| formula | system | method | remark | initial-state ΔBE(Zn 1s) vs. the Zn mean in the defect-free film [eV] | initial-state zinc 1s core-electron binding energy minus that of the same atom without the defect [eV] |
|---|---|---|---|---|---|
| amorphous Ga-Zn oxide (Ga:Zn = 1:2) | Zn atom (bonded to 4 O; to 5 O without the defect; 2.22 Å from the defect) at an O vacancy holding one H (charge +1; as H on metal; the missing O was bonded to 4 Zn; nearest metals Zn at 1.7 Å, Zn at 2.0 Å, Zn at 2.2 Å, Zn at 2.7 Å and Zn at 3.2 Å) | r2SCAN meta-GGA | not checked against measurements; a learned potential made the glass; without the cell's charged background, about 0.2 eV higher per unit of positive charge; with the core hole its sign may differ | 0.36 | 0.60 |